crystal & system & theory & remark & result \\
\hline
O-vacancy defect in a-In-Ga-Zn-O of metal composition In:Ga:Zn = 3:1:1 (atomic) & mean over 3 sites with 2 In + 1 Ga + 1 Zn around the O site, Fermi level at the conduction band minimum, against ½O2 & HSE06 & a learned potential made the glass; not checked against measurements; some of its traps are shallow in r2SCAN, and may ionise in a larger cell & defect formation energy E^f[X^q] for q = 0 3.57 eV \\
Co/Si-terminated CoSi(100) with adsorbed Co(CH₂CHCH₂)(CO) & - & RPBE//rev-vdW-DF2 & the same calculation in rev-vdW-DF2 missed its lab check & energy of formation from Co(s), CH₄(g), H₂O(g) and H₂(g) 4.61 eV \\